* interstitial O near the interface of SiO<sub>2</sub> on Si<sub>0.5</sub>Ge<sub>0.5</sub>(001) strained to Si, d = 2.4 Å from interface 1 into a-SiO<sub>2</sub>, bonding: 2 Si (q = 0), 2 Si (q = -2): TASK (remark: one site in one model; shallow levels aren't counted; includes a wider rearrangement of the stack; its depth differs with its charge) stable charge across the gap of Si0.5Ge0.5 -2 e